Crystal	Space group	Case	Functional	Density of states within about 0.2 eV of the Fermi level [states/eV per atom]
nickel(II) telluride	-	(10$\bar{1}$0)-oriented film, ≈10-Å-thick layer	LDA	0.582
orthorhombic dinickel silicide(100) surface	Pnma, No. 62	4.9 Å thick layer	PBEsol	0.738